Calculated properties

[DFT (r2SCAN)] zinc-blende ZnS (space group F-43m), interstitial Ta: Bader charge of the Ta atom in charge state +5 = 2.07 e, Bader charge of the Ta atom in charge state +4 = 1.82 e, Bader charge of the Ta atom in charge state +3 = 1.65 e, Bader charge of the Ta atom in charge state +2 = 1.36 e, Bader charge of the Ta atom in charge state +1 = 1.21 e, Bader charge of the Ta atom in charge state -1 = 1.10 e